Simulation summary

Crystal & Symmetry & Functional & Remark & Total magnetic moment per atom [μB/atom] & experiment \\
\hline
Ba2LaO6V & Cmc21, #36 & r²SCAN & - & 0.00 & - \\
Sr2MgO2Cl2 & I4/mmm & HSE06 & - & 0.00 & - \\
AgGdLi8 & C2/m, #12 & r²SCAN & - & 0.00 & - \\
LiO4ScSi & Pmn21, #31 & r²SCAN & - & 0.00 & - \\
In4LaRh4 & I4/mmm, #139 & r²SCAN & - & 0.00 & - \\
Ag4Ca3Pb2 & P-6m2, #187 & r²SCAN & - & 0.00 & - \\
Ni3O4Zn & C2/m, #12 & PBE & - & 0.25 & - \\
MgSiTe3 & C2/m, #12 & vdW-DF3-opt2 & - & 0.00 & - \\
F6FeNi & R32, #155 & r2SCAN+U & the magnetic order is undecided & 0.12 & - \\
IrSi3 & P63mc, #186 & r²SCAN & - & 0.00 & - \\
LaO6Ta2 & C2/c, #15 & r²SCAN & the magnetic order is undecided & 0.00 & - \\
Au2K3O4 & Cmcm, #63 & r²SCAN & - & 0.00 & - \\
Co5O8H2 & P2/m & r2SCAN+U & - & 0.00 & - \\
MnP2O7 & Pa-3 & r2SCAN+U & - & 0.30 & - \\
MgO6Ti2Zn & R3, #146 & HSE06 & - & 0.00 & - \\
CaCdS2 & R-3m, #166 & r2SCAN+rVV10 & - & 0.00 & - \\
InTe & Pm-3m & r²SCAN & - & 0.00 & - \\
TlSnF3 & Pc & r2SCAN+rVV10 & - & 0.00 & - \\
GaMnNi2 & I4/mmm, #139 & r²SCAN & - & 1.18 & GaMnNi2 (Fm-3m): saturation moment per atom = 1.05 μB \\
hexagonal Laves phase Ru2Sc & - & PBE & - & 0.00 & - \\
Cl9MnNa3Th & C2/m, #12 & r2SCAN+U+rVV10 & the magnetic order is undecided & 0.36 & - \\
As & Im-3m & PBE & - & 0.00 & - \\
AgBr & C2/m, #12 & HSE06 & - & 0.00 & - \\
BiBr3 & P63/m, #176 & r2SCAN+D4 & - & 0.00 & - \\
Li8O9Sb2 & P-1, #2 & r²SCAN & - & 0.00 & - \\
CuLaSb & P63/mmc, #194 & r²SCAN & - & 0.00 & - \\
Mg2Ni3O5 & R-3m, #166 & r²SCAN & - & 0.20 & - \\
MnO8V2Zr & I-4, #82 & r2SCAN+U & the magnetic order is undecided & 0.00 & - \\
Fe3Na4O8 & P212121, #19 & r2SCAN+U & - & 0.00 & - \\
O6Pa2V & C2/m, #12 & r²SCAN & - & 0.00 & - \\
FLuS & P63/mmc, #194 & r2SCAN+rVV10 & - & 0.00 & - \\
F6K2LiMn & I4/mmm, #139 & r2SCAN+U & the magnetic order is undecided & 0.40 & - \\